Simulation summary

| Formula | Symmetry | System | Theory | Result | measured |
|---|---|---|---|---|---|
| InGa3As4 | P-43m | - | MACE-MPA-0 (machine-learned potential) | cell volume per atom 25 Å^3/atom | - |
| Mo2S2SeTe | P3m1 | +1.5% biaxial strain in the (0001) plane | PBE+D3(BJ) | elastic strain energy 5.830 meV atom⁻¹; average in-plane stress (σ_xx + σ_yy)/2 (tensile > 0) 3.297 GPa | - |
| Hf2CN | #166 | uniaxial strain ∥ [0001]: +2% | DFT-LDA | cell volume per atom 12 Å^3/atom | - |
| BeSe (beryllium selenide) | #136 | - | GW (G0W0@PBE) | theoretical bandgap energy 4.1 eV | BeSe (F-43m): band gap 4.0 eV |